Compound & System & Functional & Remark & Result \\
\hline
amorphous oxide of In and Zn in the atomic ratio 2:1 & O atom (bonded to 3 In and 1 Zn at 1.98 to 2.12 Å), quenched sample no. 1, free of defects & LAK on r²SCAN geometries & such values missed their lab check; a learned potential made the glass & quadrupole coupling C_Q of ¹⁷O -1.53 MHz \\
amorphous InGaZnO4 (cooled at 270 K/ps) & Zn atom (bonded to 4 O; 3.74 Å from the defect) at an O vacancy (charge 0; the missing O was bonded to 2 In and 1 Ga; nearest metals In at 1.0 Å, In at 2.2 Å, Ga at 2.9 Å, Ga at 3.4 Å and Zn at 3.7 Å) & r2SCAN & not checked against measurements; a learned potential made the glass; the structure isn't a minimum in HSE06; with the core hole its sign may differ & initial-state Zn 1s binding-energy shift (relative to its element's mean in the defect-free film) -0.06 eV; initial-state Zn 1s binding-energy shift (relative to the same atom without the defect) 0.22 eV \\